Q: What does LAK on r2SCAN geometries give for an O atom (neighbours Ga at 2.00 Å (which has 5 O), Ga at 2.02 Å (4 O), In at 2.25 Å (4 O), In at 2.27 Å (3 O); 3.01 Å from the defect) at an O vacancy holding one H (charge 0; as H on metal; the missing O was bonded to 2 In and 2 Zn; nearest metals In at 1.8 Å, In at 2.2 Å, Zn at 2.3 Å, Zn at 2.5 Å and Ga at 4.0 Å) in low-density a-InGaZnO4 (ρ = 5.24 g/cm³) (remark: not checked against measurements; a learned potential made the glass; this form is never the stable one in HSE06)?
A: The isotropic ¹⁷O hyperfine coupling is -140 MHz, the principal ¹⁷O hyperfine value (smallest in size) is -124 MHz, the principal ¹⁷O hyperfine value (middle in size) is -124 MHz and the principal ¹⁷O hyperfine value (largest in size) is -172 MHz.